First-principles data

We ran r2SCAN on LiTaO$_3$ (lithium tantalate) (P$\bar{1}$) (remark: without LO-TO splitting) and found that its top optical phonon is 797 cm-1.
When AgCuAl$_2$Te$_4$ (silver copper aluminum telluride) (I$\bar{4}$) (temp. 600 K) is calculated with r²SCAN+rVV10, the frequency below which heat is carried (50%) is 24 cm-1 and the frequency below which heat is carried (90%) is 77 cm-1.
When Ba6PdSe5 (C2/m) is calculated with r²SCAN+rVV10, the rms displacement along one axis at 298 K (Ba) is 0.109 Å, the rms displacement along one axis at 298 K (Pd) is 0.139 Å and the rms displacement along one axis at 298 K (Se) is 0.110 Å.
We ran r2SCAN on PbAs$_2$O$_4$ (lead arsenite) (P2$_1$/c) and found that its vibrational free energy (50 K) is 58 meV/atom, its vibrational free energy (100 K) is 54 meV/atom, its vibrational free energy (200 K) is 39 meV/atom, its vibrational free energy (298 K) is 16 meV/atom, its vibrational free energy (600 K) is -93 meV/atom and its vibrational free energy (1000 K) is -294 meV/atom.